Crystal	Symmetry	System	Method	Remark	Result
rutile TiO2	P42/mnm	W on Ti's site, with the pure elements as reservoirs	HSE	a hybrid suits this metal reservoir poorly; not checked against measurements	formation energy with the Fermi level at midgap 1.54 eV; favoured charge state with the Fermi energy at the middle of the band gap 2 e; charge-state +2 formation energy (E_F at the VB maximum) -1.86 eV; charge-state +1 formation energy (E_F at the VB maximum) 1.13 eV; charge-state 0 formation energy (E_F at the VB maximum) 4.36 eV
aqueous-phase transformation of octahedral [Sc(OH)2(H2O)4]⁺ (S = 0) into trigonal bipyramidal [Sc(OH)2(H2O)3]⁺ (S = 0)	-	mass-balanced with liquid-phase water	ωB97M-V/SMD//B3LYP-D4 with no outer waters	not checked against measurements; a structure keeps a stray imaginary mode	standard Gibbs free energy change at 25 °C 13.4 kJ/mol
single Mg atom on freestanding 1T-SnS2 monolayer with one S vacancy in the top S layer	-	-	RPBE on r2SCAN+rVV10 geometries	the same calculation in r2SCAN+rVV10 missed its lab check	E_TS − E_free atom for penetration through the sheet -1.16 eV; saddle-point energy for permeation through the sheet, relative to an adatom on the pristine sheet 0.58 eV
fully oxygen-covered TiN(111), with the O adatoms extending the N sublattice and a third of them carrying H	-	O atom (in C5H14AlO; bonded to H, C and Al; donating an H bond to O) of reacted AlMe2(OiPr) (turned into C5H14AlO (with H from the slab, on O)), θ = 1.08 nm⁻²	PBEsol ΔSCF on r2SCAN+rVV10 geometries	its lab check passed, but had no case like this; an idealized termination; other products may be lower; the hole is probably overscreened in this small cell	O 1s BE (vs. E_F, one-point calibration to experiment) 533.64 eV
zinc-blende GeSi	-	In on the Ge site, at the chemical-potential limit giving the lowest formation energy, Δμ(In) = 0 eV, Δμ(Ge) = 0 eV (elemental references)	r2SCAN with HSE06 band edges	not checked against measurements	charge-state 0 formation energy (E_F at the VB maximum) 1.49 eV; charge-state -1 formation energy (E_F at the VB maximum) 1.62 eV; formation energy with the Fermi level at midgap 1.08 eV
reaction GeF3(NH2)(g) → GeF3(g) + NH2(g)	-	-	r2SCAN-D4//ωB97X-D3(BJ)	not checked against measurements	BDE at 0 K 3.60 eV
Zr2Al	I4/mcm	r²SCAN geometry	HSE06 + Boltzmann transport with a constant mean free path	the same calculation in r2SCAN missed its lab check	ordinary R_H (B ∥ a, B → 0, 295 K) -0.534 ×10⁻¹⁰ m³/C; 295 K low-field ordinary Hall coefficient (B along c, electrons negative, holes positive) 3.65 ×10⁻¹⁰ m³/C; direction-averaged ordinary low-field Hall coefficient R_H at 295 K (negative for electrons) 0.859 ×10⁻¹⁰ m³/C
the aqueous cleavage of the Zr-N bond of ZrF3-NHZr(OH)3 (a cluster model of the oxidised surface of a nitride of Zr) by HF2⁻	-	3 further explicit waters, etchant at 1 mol/L, a path on which the metal first binds the new group	PBE0-D3(BJ)/SMD//B3LYP-D4	this method missed its lab check; includes the metal's uptake of water; the metal may hold too few waters; forms with a further bridge, which can be much lower, were left out	ΔG_PC relative to isolated reactants (T = 25 °C) -270.3 kJ/mol
CHC(O)CHCC(C)CC* + O* → CCC(C)CCHC(C)O* + OH* on Ru(10-11)	-	-	rev-vdW-DF2	this method missed its lab check	energy barrier measured from the isolated adsorbed reactants 1.71 eV
gas-phase dissociative electron attachment e⁻ + YCl2(OiPr) → YCl2 + OiPr⁻	-	-	PBE0-D3(BJ)//ωB97X-D3(BJ)	not checked against measurements	thermodynamic threshold (T = 0 K) 3.31 eV
calcium and silicon co-doped AlN, hexagonal BN-like polymorph with planarity enforced, 25% and 25% of cation sites respectively	-	cell and ions relaxed to zero stress, single Al24Ca12Si12N48 SQS cell	LDA	not checked against measurements	a lattice parameter 3.403 Å; c-axis lattice parameter 4.317 Å
low-density non-crystalline InGaZnO4 (mass density 4.75 g/cm³)	-	Zn atom (bonded to 4 O at 1.91 to 2.12 Å), quenched, defect-free, sample ID 6	LAK on r2SCAN geometries	such values missed their lab check; a learned potential made the glass; the sign means little, as η is near 1	⁶⁷Zn quadrupole coupling C_Q (eQV_zz/h) -25.7 MHz
perovskite SrTiO3:Hf (1 Hf_Ti per 4 f.u.)	-	single-domain (001) thin film, +1% in-plane biaxial strain, P1 structure, pseudocubic notation with a ≤ b, 0 K, strain held fixed	LDA	the same calculation in r2SCAN+rVV10 missed its lab check; for one orientation of the dopants; seems to include a switch that may be irreversible; the cell is polar, so this may be a frozen ferroelectric's response; omits the quantum motion that keeps real SrTiO3 non-polar	ΔD/(ε_0 ΔE) normal to the film between E = ±1 MV/cm 158; out-of-plane polarization change ΔP_⊥ under a field of 1 MV/cm applied in the stiffer sense 4.80 μC/cm²; energy-storage density W at 1 MV/cm normal to the film in the stiffer sense 2.24 J/cm³
clean Si(001)-2×1, with its top layer of Ge	-	reaction P (adatom) + Ge (top layer) → P (top layer) + Ge (adatom) (an adatom's exchange into the top layer), 2.36 nm² cell	rev-vdW-DF2//r2SCAN+rVV10	not checked against measurements	E_act 0.54 eV; reverse activation energy 0.97 eV
reaction Cu(hfac)(vtms)* → Cu(vtms)* + hfac* on Al-terminated θ-CuAl2(001) precovered with 21.9 Cu per nm²	-	1.83 nm² cell, hfac: hexafluoroacetylacetonate, vtms: vinyltrimethylsilane, SiC5H12	optB88-vdW//rev-vdW-DF2	the same calculation in rev-vdW-DF2 missed its lab check on clean surfaces' barriers; the saddle has no imaginary mode on a rigid slab; the surface itself rearranges; counts from the reactant's rearranged layer; the layer is metastable; it binds differently on the clean surface	change in apparent activation energy relative to the clean surface, both measured from the gas phase 1.33 eV
zinc-blende gallium monoarsenide	-	Si–vacancy defect pair (Si_Ga–V_As), charge 0, atom: Si with 3 As at 2.45 to 2.46 Å, part of the defect	r²SCAN	the vacancy's electrons may be shared out unevenly	ground-state Bader charge of Si 0.63 e
corundum (aluminium oxide)	-	Cl–vacancy defect pair (Cl_O–V_O), charge 0, spin 1/2, about C1 symmetry, nucleus: O with 4 Al at 1.82 to 2.04 Å, 3.31 Å from the atom with the most spin	HSE	-	p contribution to the site's PAW-sphere spin magnetisation 0.022 electrons
the gas-phase reaction Mo(OiPr)6 → Mo(OiPr)5 + OiPr	-	-	a collision-limit estimate on ωB97M(2)//PBE0-D3(BJ)	not checked against measurements	upper bound on log10(k∞/s⁻¹) at 200 °C -4.8; upper bound on log10(k∞/s⁻¹) at 300 °C -0.3; upper bound on log10(k∞/s⁻¹) at 400 °C 2.9
t-zirconium oxide	-	Ni interstitial defect	r²SCAN	-	net atomic charge of Ni from Bader analysis, defect charge state +3 1.31 e; net atomic charge of Ni from Bader analysis, defect charge state +2 1.16 e; net atomic charge of Ni from Bader analysis, defect charge state +1 0.76 e; net atomic charge of Ni from Bader analysis, defect charge state 0 0.41 e
CH3NCH2 adsorbate on Mo(111)	-	-	rev-vdW-DF2	this method missed its lab check on binding energies	harmonic-oscillator adsorption free energy at 10 Pa, 200 °C -1.02 eV; harmonic-oscillator adsorption free energy at 10 Pa, 300 °C -0.76 eV; harmonic-oscillator adsorption free energy at 10 Pa, 400 °C -0.49 eV
H-passivated Si(100)-2×1 with each dimer atom bonded to one H	-	reaction Si-H* + HfCp2Cl2 → Si-Hf(C5H5)Cl2* + CpH (HfCp2Cl2 = dichlorobis(cyclopentadienyl)hafnium), surface cell area 1.18 nm², p = 10 Pa	transition-state theory on optB88-vdW//r2SCAN+rVV10	r2SCAN+rVV10 missed its lab check on sticking probabilities; with estimated vibrations	log10[k(250 °C)/s⁻¹] for the adsorbed precursor state reacting -7.7
HfO2 (Pca2₁) doped with Si at 6.25% of the cation sublattice	-	lattice-matched to the polar phase's (001) plane under -3% biaxial strain, own minimum-energy orientation, cation disorder from a single Hf30Si2O64 SQS	HSE06 on r2SCAN+rVV10 geometries	not checked against measurements	calculated energy band gap (counting any defect levels) 6.01 eV
cleavage of hydrogen from surface-bound AlH2F, with AlHF and H both staying adsorbed, on Al3Ta(110) terminated by aluminum	-	-	optB88-vdW//rev-vdW-DF2	the same calculation in rev-vdW-DF2 missed its lab check; the top lies below the separated reactants or products	E_TS − E_IS, with the adsorbed reactant as initial state 0.50 eV; energy of the activated complex relative to the reactant in the gas phase -1.49 eV
uncovered (111) face of iridium	-	surface Ir atom (bonded to 9 Ir, and to Mo of the adsorbate; level with the adsorbate-free surface's top heavy atom) beside intact adsorbed MoCl5, θ = 0.98 nm⁻²	r2SCAN+rVV10	may be in another magnetic state	d_min(Ir–Ir) 2.67 Å; longest Ir–Ir bond 2.79 Å; iridium–molybdenum bond distance to the adsorbate 2.50 Å